Relaxed structures from a DFT study of Sb on Se's site in free-standing monolayer PdSe2 (pentagonal)

They can include metastable forms and reference structures, such as a clean host or a free molecule. Learned potentials proposed many of the starting structures, and made any amorphous part.

A slab (Pd24SbSe47, charge +2, net moment 1 μB), relaxed in r2SCAN+rVV10:
72
Lattice="16.9274 11.692 0 -16.9274 11.692 0 0 0 18" pbc="T T F"
Se -1.279 1.471 8.049
Se -1.249 7.26 8.149
Se 2.846 4.324 8.194
Se -2.854 4.355 8.174
Se 4.43 7.247 8.191
Se 10.058 7.249 8.201
Se 14.078 10.114 8.237
Se -2.857 10.172 8.214
Se 2.814 10.168 8.186
Se 8.446 10.177 8.187
Se -6.855 13.078 8.231
Se -1.224 13.061 8.195
Se 4.421 13.104 8.242
Se 10.057 13.106 8.214
Se -8.479 16.005 8.202
Se -2.84 15.979 8.231
Se -1.197 18.816 8.219
Se -6.88 7.247 8.269
Se -8.498 10.16 8.28
Se -12.406 13.069 8.268
Se 2.803 16.02 8.297
Se 8.438 16.021 8.267
Se 4.398 18.952 8.379
Se -14.168 10.195 8.492
Pd -0.614 3.674 8.876
Pd 2.201 6.556 8.915
Pd -0.627 9.473 8.938
Pd 13.481 12.383 8.917
Pd 5.049 3.628 9
Pd -3.452 6.565 8.967
Pd 7.848 6.553 8.954
Pd -6.27 9.471 9.023
Pd 5.029 9.475 8.951
Pd 10.661 9.477 8.956
Pd -9.057 12.398 9.043
Pd -3.442 12.389 8.988
Pd 2.201 12.385 8.97
Pd 7.847 12.399 8.983
Pd -6.263 15.314 8.976
Pd -0.621 15.273 8.998
Pd 5.025 15.321 9.036
Pd 10.666 15.328 8.995
Pd -3.443 18.208 8.976
Pd -9.09 6.552 9.056
Pd 2.186 18.22 9.122
Pd -11.913 9.48 9.152
Pd -0.707 21.026 9.152
Pd -14.596 12.481 9.256
Sb 16.918 11.687 9.61
Se -4.026 2.931 9.689
Se -0.037 5.887 9.671
Se 5.633 5.87 9.715
Se -4.04 8.786 9.747
Se 1.595 8.774 9.681
Se 7.251 8.79 9.717
Se -0.022 11.688 9.728
Se 5.628 11.693 9.729
Se 11.275 11.71 9.719
Se -5.67 17.548 9.719
Se -4.076 20.441 9.738
Se 1.609 3.053 9.77
Se -5.653 5.861 9.767
Se -9.676 8.782 9.831
Se -5.657 11.706 9.765
Se -4.052 14.615 9.75
Se 1.594 14.589 9.773
Se 7.247 14.619 9.785
Se -9.652 14.652 9.771
Se -0.046 17.479 9.816
Se 5.633 17.532 9.84
Se -11.253 11.723 9.857
Se 1.539 20.413 9.951

A slab (Pd24SbSe47, charge +1), relaxed in r2SCAN+rVV10:
72
Lattice="16.9274 11.692 0 -16.9274 11.692 0 0 0 18" pbc="T T F"
Se -1.28 1.47 8.044
Se 2.847 4.335 8.195
Se -2.849 4.357 8.165
Se 10.06 7.242 8.235
Se -1.25 7.27 8.165
Se 4.425 7.259 8.215
Se 14.073 10.106 8.242
Se -2.849 10.172 8.225
Se 2.815 10.174 8.221
Se 8.444 10.171 8.221
Se -6.854 13.076 8.243
Se -1.227 13.065 8.243
Se 10.049 13.1 8.217
Se -8.47 16.01 8.225
Se -1.207 18.814 8.237
Se -6.884 7.242 8.252
Se -8.491 10.169 8.279
Se -12.406 13.074 8.263
Se 4.417 13.103 8.268
Se -2.843 15.969 8.26
Se 2.799 16.018 8.328
Se 8.436 16.019 8.278
Se 4.396 18.947 8.385
Se -14.167 10.197 8.491
Pd -0.615 3.674 8.874
Pd 2.2 6.56 8.936
Pd 13.481 12.38 8.914
Pd 5.047 3.63 9.005
Pd -3.455 6.564 8.963
Pd 7.848 6.553 8.983
Pd -6.269 9.468 9.015
Pd -0.626 9.474 8.968
Pd 5.028 9.479 8.992
Pd 10.66 9.475 8.985
Pd -9.057 12.4 9.049
Pd -3.445 12.386 9.016
Pd 2.203 12.388 9.016
Pd 7.844 12.396 9
Pd -6.262 15.31 9.002
Pd -0.624 15.275 9.038
Pd 10.667 15.326 8.989
Pd -3.445 18.203 9.004
Pd -9.089 6.552 9.054
Pd -11.915 9.48 9.15
Pd 5.021 15.321 9.066
Pd 2.186 18.223 9.14
Pd -0.706 21.03 9.147
Pd -14.595 12.484 9.254
Sb 16.92 11.689 9.608
Se -4.025 2.931 9.679
Se -0.038 5.884 9.676
Se 5.631 5.87 9.735
Se 1.593 8.777 9.722
Se 7.247 8.784 9.75
Se 11.278 11.713 9.727
Se 1.606 3.055 9.768
Se -5.657 5.861 9.761
Se -9.678 8.782 9.817
Se -4.045 8.782 9.755
Se -5.659 11.695 9.781
Se -0.017 11.684 9.766
Se 5.631 11.701 9.772
Se -9.658 14.649 9.776
Se -4.057 14.609 9.795
Se 1.588 14.595 9.817
Se 7.243 14.614 9.796
Se -5.666 17.539 9.759
Se -0.044 17.486 9.835
Se -4.076 20.439 9.76
Se -11.256 11.725 9.857
Se 5.639 17.539 9.858
Se 1.536 20.421 9.956

A slab (Pd24SbSe47, charge +1), relaxed in r2SCAN+rVV10:
72
Lattice="16.9274 11.692 0 -16.9274 11.692 0 0 0 18" pbc="T T F"
Se -1.279 1.478 8.028
Se 2.853 4.338 8.218
Se -2.851 4.365 8.177
Se 10.057 7.238 8.248
Se -1.252 7.277 8.199
Se 4.426 7.261 8.249
Se 14.073 10.105 8.222
Se 8.439 10.173 8.237
Se 10.042 13.106 8.23
Se -1.205 18.806 8.244
Se -6.887 7.246 8.311
Se -8.491 10.167 8.346
Se -2.852 10.173 8.282
Se 2.814 10.177 8.268
Se -12.398 13.074 8.299
Se -6.854 13.071 8.302
Se -1.227 13.06 8.296
Se 4.416 13.104 8.319
Se -8.47 16.005 8.262
Se -2.843 15.96 8.292
Se 8.431 16.024 8.326
Se 2.802 16.016 8.379
Se 4.402 18.945 8.436
Se -14.159 10.195 8.515
Pd -0.615 3.676 8.879
Pd 13.484 12.38 8.9
Pd 5.048 3.632 9.04
Pd -3.455 6.565 8.999
Pd 2.201 6.559 8.965
Pd 7.848 6.552 9.008
Pd -0.626 9.475 9.016
Pd 5.029 9.48 9.029
Pd 10.66 9.475 8.985
Pd 7.845 12.396 9.03
Pd -6.261 15.31 9.043
Pd 10.667 15.326 9.014
Pd -3.444 18.202 9.012
Pd -9.09 6.553 9.116
Pd -6.268 9.468 9.079
Pd -9.059 12.401 9.108
Pd -3.446 12.387 9.073
Pd 2.203 12.389 9.07
Pd -0.624 15.274 9.079
Pd 5.022 15.32 9.119
Pd -0.708 21.03 9.137
Pd -11.915 9.48 9.199
Pd 2.185 18.224 9.176
Pd -14.596 12.484 9.268
Sb 16.913 11.691 9.591
Se -4.02 2.925 9.683
Se -0.038 5.879 9.699
Se 11.285 11.712 9.721
Se -4.072 20.444 9.75
Se 1.602 3.053 9.778
Se -5.651 5.853 9.802
Se 5.633 5.873 9.768
Se -4.042 8.777 9.81
Se 1.593 8.772 9.763
Se 7.252 8.785 9.773
Se -5.657 11.696 9.844
Se -0.017 11.682 9.82
Se 5.636 11.699 9.814
Se -4.057 14.615 9.84
Se 7.247 14.611 9.841
Se -9.659 14.654 9.821
Se -5.664 17.546 9.778
Se -9.682 8.782 9.883
Se -11.262 11.728 9.906
Se 1.585 14.597 9.867
Se -0.049 17.492 9.86
Se 5.637 17.537 9.917
Se 1.525 20.427 9.972

A slab (Pd24SbSe47, net moment 1 μB), relaxed in r2SCAN+rVV10:
72
Lattice="16.9274 11.692 0 -16.9274 11.692 0 0 0 18" pbc="T T F"
Se -1.259 1.443 8.104
Se 2.833 4.328 8.196
Se -2.85 4.35 8.185
Se -6.878 7.244 8.25
Se 10.059 7.24 8.21
Se -1.241 7.258 8.196
Se 4.429 7.251 8.209
Se 14.114 10.148 8.234
Se -2.846 10.163 8.234
Se 2.813 10.17 8.214
Se 8.446 10.173 8.216
Se -12.429 13.089 8.209
Se -6.855 13.082 8.225
Se -1.227 13.064 8.229
Se 4.416 13.098 8.244
Se 10.055 13.094 8.228
Se -8.471 16.012 8.215
Se -2.838 15.973 8.232
Se -1.219 18.839 8.195
Se -8.484 10.165 8.256
Se 2.8 16.017 8.281
Se 8.442 16.017 8.255
Se 4.389 18.954 8.334
Se -14.157 10.193 8.419
Pd -0.625 3.663 8.907
Pd 2.208 6.557 8.945
Pd 13.478 12.393 8.942
Pd 5.048 3.634 8.977
Pd -9.09 6.552 9.024
Pd -3.45 6.559 8.983
Pd 7.848 6.553 8.974
Pd -6.266 9.471 9.008
Pd -0.623 9.471 8.977
Pd 5.026 9.476 8.98
Pd 10.663 9.471 8.963
Pd -9.062 12.399 9.012
Pd -3.444 12.385 9.003
Pd 2.203 12.389 8.996
Pd 7.843 12.397 8.993
Pd -6.261 15.313 8.986
Pd -0.622 15.281 9.008
Pd 5.019 15.321 9.025
Pd 10.664 15.323 8.991
Pd -3.448 18.205 8.96
Pd -11.913 9.483 9.092
Pd -14.638 12.457 9.146
Pd 2.183 18.227 9.083
Pd -0.672 21.059 9.108
Se -4.035 2.935 9.704
Se 1.592 3.003 9.747
Se -0.016 5.87 9.699
Se 5.633 5.865 9.737
Se 1.597 8.775 9.723
Se 7.243 8.781 9.737
Se 11.28 11.697 9.733
Se -5.664 17.545 9.738
Se -4.059 20.444 9.711
Se -5.656 5.855 9.759
Se -9.682 8.782 9.791
Se -4.048 8.781 9.765
Se -11.272 11.73 9.79
Se -5.66 11.7 9.763
Se -0.013 11.689 9.753
Se 5.629 11.701 9.754
Sb 16.879 11.716 9.834
Se -9.668 14.64 9.754
Se -4.053 14.612 9.767
Se 1.592 14.604 9.78
Se 7.238 14.62 9.771
Se -0.048 17.503 9.781
Se 5.632 17.543 9.807
Se 1.555 20.433 9.896

A slab (Pd24SbSe47, net moment 1 μB), relaxed in r2SCAN+rVV10:
72
Lattice="16.9274 11.692 0 -16.9274 11.692 0 0 0 18" pbc="T T F"
Se -1.657 1.715 7.541
Sb 0.125 23.295 7.602
Se -13.836 10.113 7.889
Se 13.893 10.112 8.011
Se -1.351 18.716 8.245
Se 2.97 4.405 8.279
Se -2.985 4.485 8.338
Pd -14.541 12.422 8.305
Se -12.204 13.162 8.304
Se 4.508 18.884 8.44
Pd -0.73 21.072 8.371
Pd -0.696 3.68 8.642
Se -1.289 7.329 8.594
Se 10.005 13.104 8.583
Se 2.831 15.968 8.605
Se 10.036 7.219 8.723
Se 4.475 7.281 8.666
Se 2.819 10.174 8.745
Se 8.423 10.167 8.714
Se 4.425 13.068 8.733
Se -2.887 15.908 8.748
Se 8.435 16.038 8.726
Se -6.868 7.273 8.807
Se -8.428 10.18 8.81
Pd 13.456 12.399 8.849
Se -8.444 16.002 8.807
Se -2.868 10.187 8.883
Se -6.83 13.092 8.917
Se -1.251 13.053 8.858
Pd 2.213 18.275 9.043
Se 1.496 2.768 9.225
Pd 2.215 6.524 9.215
Pd -11.86 9.463 9.161
Pd 5.07 3.653 9.297
Pd 10.681 9.482 9.328
Pd -3.473 18.203 9.289
Se 1.497 20.604 9.257
Pd -3.464 6.584 9.43
Pd -0.615 15.314 9.443
Pd 5.027 15.316 9.437
Pd 10.673 15.314 9.36
Pd 7.834 6.547 9.519
Pd -9.099 6.568 9.497
Pd -0.617 9.468 9.512
Pd 5.033 9.486 9.508
Pd -9.077 12.399 9.545
Pd 2.207 12.396 9.514
Pd 7.842 12.403 9.474
Pd -6.251 9.472 9.647
Pd -6.249 15.336 9.637
Pd -3.451 12.395 9.691
Se -3.969 2.895 9.833
Se -0.004 5.709 9.792
Se -3.947 20.523 9.825
Se 0.006 17.632 9.88
Se -11.375 11.7 9.997
Se 11.385 11.716 9.958
Se 5.57 17.576 10.136
Se -5.637 5.806 10.233
Se 5.591 5.852 10.215
Se 1.596 8.685 10.162
Se -9.761 8.793 10.225
Se 7.235 14.635 10.239
Se 1.607 14.665 10.196
Se 7.247 8.782 10.265
Se 0.024 11.675 10.334
Se 5.637 11.714 10.282
Se -9.731 14.629 10.275
Se -5.63 17.608 10.277
Se -4.033 8.751 10.391
Se -4.032 14.648 10.418
Se -5.66 11.692 10.459

A slab (Pd24SbSe47, charge +1), relaxed in HSE06:
72
Lattice="17.0428 11.6918 0 -17.0428 11.6918 0 0 0 17" pbc="T T F"
Se -1.354 1.529 7.51
Se -2.869 4.387 7.778
Se 2.91 4.359 7.828
Se 14.135 10.088 7.762
Se -1.25 18.771 7.829
Se 10.112 7.229 7.923
Se -6.938 7.25 7.944
Se -1.271 7.287 7.866
Se 4.457 7.262 7.927
Se 2.845 10.17 7.947
Se 8.5 10.163 7.904
Se -12.468 13.093 7.895
Se 10.093 13.1 7.852
Se -8.512 16.007 7.946
Se 8.501 16.021 7.944
Se -14.229 10.194 7.988
Se -8.523 10.173 7.972
Se -2.857 10.171 7.976
Se -6.901 13.077 7.982
Se -1.248 13.05 7.984
Se 4.438 13.088 7.964
Se -2.864 15.939 7.961
Se 2.83 15.996 7.978
Se 4.437 18.927 7.978
Pd -0.62 3.685 8.422
Pd 13.566 12.379 8.426
Pd -3.48 6.57 8.63
Pd 2.221 6.561 8.599
Pd 10.731 9.474 8.608
Pd 10.74 15.324 8.605
Pd -3.477 18.191 8.626
Pd -0.724 21.025 8.584
Pd 5.098 3.645 8.655
Pd -9.153 6.556 8.698
Pd 7.901 6.554 8.675
Pd -11.993 9.476 8.715
Pd -6.309 9.468 8.716
Pd -0.624 9.476 8.683
Pd 5.066 9.484 8.689
Pd -9.118 12.401 8.726
Pd -3.47 12.384 8.747
Pd 2.221 12.388 8.711
Pd 7.898 12.397 8.656
Pd -14.692 12.487 8.73
Pd -6.302 15.314 8.714
Pd -0.627 15.275 8.709
Pd 5.056 15.318 8.708
Pd 2.208 18.227 8.696
Sb 0.019 23.368 8.853
Se -4.052 2.921 9.227
Se 1.605 3.039 9.286
Se -0.025 5.862 9.287
Se 11.386 11.721 9.287
Se -4.096 20.452 9.312
Se -5.687 5.85 9.388
Se 5.679 5.875 9.412
Se -9.775 8.788 9.434
Se -4.086 8.774 9.445
Se 1.601 8.769 9.399
Se 7.293 8.791 9.413
Se -11.335 11.714 9.449
Se 5.688 11.712 9.434
Se -9.738 14.649 9.445
Se 7.285 14.623 9.423
Se -0.021 17.511 9.409
Se -5.691 17.557 9.419
Se 1.525 20.45 9.404
Se -5.691 11.694 9.48
Se 0.003 11.688 9.463
Se -4.093 14.616 9.49
Se 1.596 14.612 9.459
Se 5.676 17.549 9.454

A slab (Pd24SbSe47, net moment 1 μB), relaxed in HSE06:
72
Lattice="17.0428 11.6918 0 -17.0428 11.6918 0 0 0 17" pbc="T T F"
Se -1.292 1.448 7.632
Se 2.865 4.328 7.722
Se -2.86 4.35 7.703
Se 4.45 7.248 7.732
Se 10.12 7.236 7.738
Se -1.259 7.257 7.719
Se 2.841 10.168 7.735
Se 8.512 10.17 7.735
Se -12.52 13.09 7.745
Se 10.111 13.092 7.745
Se -8.517 16.011 7.746
Se -1.243 18.832 7.734
Se -6.938 7.245 7.773
Se 14.213 10.144 7.766
Se -8.531 10.163 7.787
Se -2.854 10.162 7.76
Se -6.911 13.08 7.756
Se -1.246 13.063 7.76
Se 4.436 13.097 7.768
Se -2.847 15.972 7.772
Se 2.83 16.012 7.809
Se 8.504 16.017 7.775
Se -14.237 10.189 7.934
Se 4.415 18.948 7.86
Pd -0.631 3.665 8.41
Pd 2.225 6.558 8.447
Pd 13.562 12.396 8.438
Pd 5.087 3.639 8.484
Pd -9.152 6.553 8.529
Pd -3.474 6.561 8.48
Pd 7.901 6.555 8.478
Pd -6.309 9.472 8.513
Pd -0.626 9.472 8.477
Pd 5.06 9.477 8.477
Pd 10.733 9.471 8.466
Pd -9.121 12.399 8.521
Pd -3.467 12.385 8.511
Pd 2.219 12.389 8.498
Pd 7.895 12.398 8.489
Pd -6.304 15.314 8.495
Pd -0.625 15.281 8.521
Pd 5.054 15.321 8.53
Pd 10.733 15.325 8.482
Pd -3.475 18.204 8.477
Pd -11.991 9.483 8.596
Pd -14.729 12.462 8.639
Pd 2.201 18.226 8.585
Pd -0.678 21.052 8.607
Se -4.079 2.941 9.173
Se 1.594 3.007 9.225
Se -5.686 5.859 9.231
Se -0.005 5.874 9.177
Se 5.681 5.874 9.222
Se -4.085 8.784 9.243
Se 1.599 8.78 9.2
Se 7.281 8.786 9.213
Se -5.687 11.703 9.247
Se -0.002 11.691 9.234
Se 5.677 11.704 9.231
Se 11.359 11.703 9.209
Se -9.742 14.644 9.241
Se 7.279 14.623 9.248
Se -5.698 17.548 9.229
Se -4.102 20.448 9.202
Sb -0.021 0.014 9.282
Se -9.758 8.786 9.277
Se -11.334 11.73 9.278
Se -4.092 14.613 9.256
Se 1.595 14.605 9.264
Se -0.032 17.503 9.271
Se 5.68 17.545 9.291
Se 1.561 20.438 9.368

A slab (Pd24SbSe47, charge -1), relaxed in r2SCAN+rVV10:
72
Lattice="16.9274 11.692 0 -16.9274 11.692 0 0 0 18" pbc="T T F"
Se -12.448 13.109 8.038
Se -1.235 1.416 8.104
Se -2.851 4.346 8.121
Se 2.807 4.318 8.11
Se 4.425 7.247 8.114
Se 10.067 7.238 8.107
Se 2.806 10.17 8.14
Se 8.451 10.178 8.125
Se -6.849 13.087 8.126
Se -8.465 16.015 8.109
Se -1.23 18.857 8.112
Se -6.876 7.246 8.169
Se -1.23 7.251 8.15
Se -8.478 10.162 8.152
Se -2.841 10.161 8.176
Se 14.169 10.195 8.162
Se -1.226 13.067 8.168
Se 4.411 13.097 8.168
Se 10.059 13.09 8.156
Se -2.827 15.983 8.162
Se 2.799 16.011 8.19
Se 8.44 16.017 8.162
Se 4.376 18.956 8.225
Se -14.164 10.17 8.264
Pd 5.042 3.637 8.846
Pd -0.637 3.655 8.866
Pd -9.091 6.554 8.927
Pd -3.445 6.558 8.917
Pd 2.212 6.551 8.873
Pd 7.849 6.553 8.867
Pd -6.266 9.474 8.926
Pd -0.62 9.469 8.919
Pd 5.024 9.473 8.886
Pd 10.671 9.47 8.861
Pd -14.677 12.421 8.947
Pd -9.066 12.399 8.883
Pd -3.444 12.385 8.932
Pd 2.202 12.39 8.927
Pd 7.842 12.398 8.909
Pd 13.478 12.407 8.893
Pd -6.259 15.318 8.893
Pd -0.618 15.287 8.943
Pd 5.019 15.32 8.937
Pd 10.659 15.321 8.909
Pd -3.45 18.211 8.874
Pd -11.915 9.491 8.952
Pd 2.176 18.227 8.982
Pd -0.624 21.096 9.002
Se -4.044 2.944 9.643
Se 1.572 2.936 9.641
Se 0.002 5.858 9.647
Se 5.634 5.86 9.635
Se 7.242 8.775 9.632
Se -11.298 11.746 9.62
Se -9.682 14.632 9.627
Se -4.039 20.46 9.602
Se -5.655 5.851 9.674
Se -9.69 8.787 9.683
Se -4.053 8.781 9.699
Se 1.601 8.769 9.653
Se -5.666 11.705 9.674
Se -0.011 11.689 9.69
Se 5.631 11.694 9.667
Se 11.28 11.685 9.657
Se -4.056 14.616 9.685
Se 1.598 14.61 9.705
Se 7.238 14.623 9.683
Se -0.054 17.52 9.693
Se 5.626 17.549 9.7
Se -5.67 17.551 9.652
Se 1.583 20.445 9.787
Sb -0.044 0.037 9.962

A slab (Pd24SbSe47, charge -1), relaxed in HSE06:
72
Lattice="17.0428 11.6918 0 -17.0428 11.6918 0 0 0 17" pbc="T T F"
Se -1.263 1.414 7.632
Se -2.866 4.344 7.638
Se 2.834 4.313 7.641
Se 4.445 7.242 7.649
Se 10.124 7.235 7.642
Se -12.533 13.112 7.56
Se -8.512 16.014 7.646
Se -1.255 18.849 7.635
Se -6.934 7.246 7.685
Se -1.248 7.248 7.672
Se -8.524 10.16 7.673
Se -2.85 10.16 7.698
Se 2.834 10.165 7.669
Se 8.517 10.174 7.655
Se 14.274 10.201 7.691
Se -6.905 13.087 7.654
Se -1.245 13.065 7.694
Se 4.43 13.093 7.691
Se 10.115 13.085 7.679
Se -2.835 15.983 7.694
Se 2.828 16.006 7.71
Se 8.504 16.015 7.679
Se 4.398 18.952 7.744
Se -14.243 10.162 7.773
Pd 5.077 3.638 8.357
Pd -0.648 3.654 8.361
Pd 2.225 6.549 8.379
Pd -9.154 6.555 8.423
Pd -3.47 6.559 8.412
Pd 7.902 6.554 8.382
Pd -11.994 9.49 8.448
Pd -6.308 9.475 8.422
Pd -0.625 9.469 8.42
Pd 5.057 9.472 8.394
Pd 10.743 9.472 8.368
Pd -14.773 12.419 8.431
Pd -9.127 12.399 8.387
Pd -3.468 12.386 8.434
Pd 2.216 12.389 8.429
Pd 7.894 12.398 8.41
Pd 13.565 12.413 8.396
Pd -6.302 15.319 8.404
Pd -0.621 15.287 8.447
Pd 5.052 15.32 8.435
Pd 10.729 15.322 8.404
Pd -3.474 18.213 8.383
Pd 2.193 18.226 8.478
Pd -0.623 21.094 8.488
Se 1.563 2.933 9.113
Se -4.087 2.954 9.119
Se -5.686 5.855 9.144
Se 0.009 5.859 9.124
Se 5.682 5.865 9.127
Se 1.598 8.771 9.134
Se 7.279 8.78 9.12
Se -11.361 11.748 9.097
Se 5.677 11.698 9.148
Se 11.36 11.69 9.139
Se -9.758 14.633 9.113
Se -5.699 17.554 9.142
Se -4.074 20.47 9.081
Se -9.764 8.79 9.158
Se -4.092 8.784 9.173
Se -5.694 11.707 9.153
Se -0.001 11.691 9.168
Se -4.093 14.618 9.168
Se 1.601 14.612 9.183
Se 7.277 14.628 9.157
Se -0.041 17.522 9.171
Se 5.674 17.552 9.173
Se 1.591 20.45 9.253
Sb -0.019 0.029 9.44

A slab (Pd24SbSe47, charge -2, net moment 1 μB), relaxed in r2SCAN+rVV10:
72
Lattice="16.9274 11.692 0 -16.9274 11.692 0 0 0 18" pbc="T T F"
Se -12.46 13.1 8.045
Se -1.214 1.418 8.06
Se -2.843 4.347 8.091
Se 2.791 4.324 8.115
Se 4.413 7.25 8.125
Se 10.068 7.238 8.093
Se -1.218 7.255 8.139
Se 8.454 10.185 8.146
Se 14.19 10.19 8.119
Se -6.845 13.078 8.125
Se -8.462 16.014 8.106
Se -1.207 18.852 8.114
Se -6.879 7.238 8.185
Se -8.475 10.16 8.183
Se -2.833 10.161 8.177
Se 2.785 10.186 8.177
Se -1.21 13.066 8.189
Se 4.402 13.102 8.238
Se 10.054 13.086 8.157
Se -2.811 15.975 8.16
Se 8.444 16.022 8.227
Se -14.183 10.167 8.302
Se 2.778 16.018 8.261
Se 4.369 18.951 8.299
Pd 5.03 3.633 8.843
Pd -0.635 3.656 8.845
Pd 10.683 9.472 8.841
Pd 7.847 6.55 8.857
Pd -3.433 6.556 8.901
Pd 2.201 6.553 8.886
Pd -6.254 9.471 8.936
Pd -0.62 9.469 8.934
Pd 5.011 9.473 8.912
Pd -9.067 12.4 8.887
Pd -3.434 12.385 8.934
Pd 7.84 12.397 8.94
Pd 13.501 12.404 8.852
Pd -6.25 15.317 8.879
Pd 10.678 15.316 8.918
Pd -3.435 18.209 8.852
Pd -9.093 6.557 8.975
Pd -11.931 9.495 8.995
Pd -14.691 12.422 8.964
Pd 2.189 12.394 8.989
Pd -0.616 15.286 8.977
Pd 5.004 15.324 9.008
Pd -0.62 21.1 9.001
Pd 2.163 18.232 9.05
Se -4.009 2.934 9.621
Se 1.562 2.94 9.649
Se -0.01 5.855 9.648
Se 5.629 5.858 9.627
Se 7.237 8.768 9.624
Se 11.303 11.686 9.627
Se -11.301 11.759 9.633
Se -9.688 14.636 9.608
Se -5.66 17.558 9.627
Se -4.017 20.458 9.563
Se -5.638 5.848 9.67
Se -9.701 8.796 9.706
Se -4.032 8.771 9.701
Se 1.594 8.767 9.682
Se -5.659 11.707 9.671
Se -0.026 11.685 9.732
Se 5.629 11.692 9.715
Se -4.043 14.613 9.683
Se 7.231 14.615 9.72
Se -0.073 17.524 9.733
Se 1.586 14.611 9.778
Se 5.625 17.559 9.773
Se 1.567 20.455 9.841
Sb -0.068 0.049 9.955

A slab (Pd24SbSe47, charge +1), relaxed in rev-vdW-DF2:
72
Lattice="17.0348 11.7633 0 -17.0348 11.7633 0 0 0 18" pbc="T T F"
Se -1.282 1.478 8.037
Se -2.864 4.384 8.147
Se -1.264 7.315 8.13
Se 2.865 4.363 8.171
Se -6.933 7.288 8.243
Se 4.447 7.307 8.169
Se 10.121 7.291 8.183
Se -2.867 10.234 8.182
Se 2.837 10.242 8.173
Se 8.503 10.243 8.175
Se 14.173 10.176 8.214
Se -1.237 13.149 8.191
Se -6.904 13.155 8.202
Se 4.445 13.192 8.233
Se 10.112 13.189 8.194
Se -8.523 16.109 8.179
Se -2.853 16.073 8.208
Se -1.213 18.938 8.204
Se -8.544 10.23 8.266
Se -12.491 13.156 8.251
Se 2.824 16.124 8.303
Se 8.494 16.124 8.27
Se 4.423 19.07 8.379
Se -14.252 10.268 8.486
Pd -0.618 3.695 8.867
Pd -3.476 6.604 8.95
Pd 2.214 6.602 8.908
Pd 7.898 6.594 8.942
Pd -0.631 9.533 8.932
Pd 13.571 12.457 8.906
Pd 5.077 3.653 8.989
Pd -6.308 9.526 9.005
Pd 5.06 9.538 8.953
Pd 10.728 9.533 8.95
Pd -9.115 12.476 9.035
Pd -3.466 12.463 8.977
Pd 2.218 12.465 8.982
Pd 7.895 12.473 8.979
Pd -6.302 15.402 8.96
Pd -0.627 15.369 9.002
Pd 10.736 15.421 8.988
Pd -3.464 18.316 8.968
Pd -9.147 6.592 9.062
Pd 5.053 15.417 9.057
Pd 2.2 18.336 9.132
Pd -0.706 21.159 9.131
Pd -11.99 9.541 9.157
Pd -14.688 12.564 9.258
Se -4.052 2.945 9.686
Se -0.033 5.922 9.667
Se 5.673 5.908 9.711
Se -4.068 8.836 9.746
Se 1.599 8.833 9.697
Se 7.29 8.836 9.72
Se -0.015 11.754 9.736
Se 11.353 11.777 9.718
Sb 17.019 11.765 9.651
Se -5.699 17.642 9.726
Se -4.108 20.559 9.738
Se 1.612 3.076 9.774
Se -5.684 5.894 9.771
Se -9.741 8.834 9.834
Se -5.687 11.768 9.766
Se 5.669 11.767 9.753
Se -9.72 14.739 9.759
Se -4.085 14.698 9.762
Se 1.592 14.679 9.8
Se 7.284 14.696 9.799
Se -0.044 17.587 9.822
Se -11.321 11.798 9.868
Se 5.677 17.641 9.873
Se 1.538 20.542 9.963

A slab (Pd24SbSe47, net moment 1 μB), relaxed in rev-vdW-DF2:
72
Lattice="17.0348 11.7633 0 -17.0348 11.7633 0 0 0 18" pbc="T T F"
Se -1.258 1.444 8.098
Se -2.862 4.374 8.146
Se -1.252 7.305 8.148
Se 2.849 4.357 8.162
Se -6.93 7.291 8.216
Se 4.45 7.3 8.163
Se 10.122 7.29 8.165
Se -8.537 10.229 8.223
Se -2.86 10.231 8.185
Se 2.833 10.24 8.173
Se 8.504 10.243 8.172
Se 14.216 10.216 8.211
Se -12.516 13.172 8.175
Se -6.902 13.164 8.18
Se -1.237 13.151 8.19
Se 4.44 13.187 8.217
Se 10.115 13.179 8.193
Se -8.521 16.114 8.166
Se -2.847 16.079 8.199
Se 8.495 16.121 8.23
Se -1.226 18.96 8.176
Se 2.821 16.121 8.265
Se 4.411 19.073 8.317
Se -14.249 10.259 8.397
Pd -0.628 3.685 8.888
Pd 5.077 3.656 8.947
Pd -3.471 6.598 8.945
Pd 2.221 6.599 8.914
Pd 7.898 6.594 8.933
Pd -0.628 9.53 8.939
Pd 5.058 9.535 8.945
Pd 10.731 9.53 8.933
Pd 13.567 12.469 8.926
Pd -6.301 15.407 8.948
Pd -3.469 18.319 8.941
Pd -9.148 6.593 9.013
Pd -6.306 9.529 8.979
Pd -9.119 12.475 8.983
Pd -3.466 12.461 8.968
Pd 2.216 12.466 8.974
Pd 7.892 12.474 8.968
Pd -0.625 15.375 8.994
Pd 5.051 15.416 9.019
Pd 10.731 15.417 8.967
Pd -11.991 9.543 9.077
Pd -14.733 12.534 9.132
Pd 2.196 18.339 9.081
Pd -0.672 21.19 9.101
Se -4.063 2.952 9.69
Se 1.597 3.02 9.74
Se -5.685 5.889 9.742
Se -0.014 5.907 9.68
Se 5.673 5.901 9.708
Se -4.075 8.831 9.737
Se 1.601 8.828 9.699
Se 7.286 8.831 9.71
Se -5.691 11.769 9.74
Se -0.013 11.755 9.734
Se 5.669 11.766 9.739
Se 11.353 11.766 9.719
Se -9.732 14.728 9.728
Se -4.085 14.698 9.745
Se -5.699 17.648 9.716
Se -4.091 20.567 9.699
Se -9.748 8.836 9.786
Se -11.34 11.802 9.778
Se 1.596 14.687 9.78
Se 7.282 14.704 9.767
Se -0.048 17.606 9.785
Se 5.671 17.648 9.812
Sb 16.985 11.788 9.873
Se 1.562 20.558 9.902
